Q: What does HSE06 ΔSCF on r2SCAN+rVV10 geometries give for an Al atom (bonded to 3 H and N, and to O of the surface) of intact adsorbed AlH3(NEtMe2) on hydroxylated α-Al2O3(0001) termination with 15.3 μ-OH/nm² (coverage = 0.73/nm2) (remark: not checked against measurements)?
A: The core-level Al 2p3/2 binding-energy shift (relative to Al bonded to 3 H and N in gaseous AlH3(NEtMe2)) is -1.05 eV.

Q: What does PBEsol ΔSCF on r2SCAN+rVV10 geometries give for a surface Al atom (bonded to F and 3 N; 1.7 Å below the adsorbate-free surface's top heavy atom; one of 2 alike) beside intact adsorbed ZrCl4 on AlN(0001) with a 3:4 ratio of adsorbed F to top-layer Al (coverage = 1.00/nm2) (remark: its lab check passed, but had no case like this; the slab has an unscreened polarization field; the slab's own field lowers the top's lines by roughly 0.55 eV against the substrate's; a bond of the surface opens)?
A: The core-level Al 2p3/2 binding-energy shift (relative to the substrate's own line) is -0.32 eV.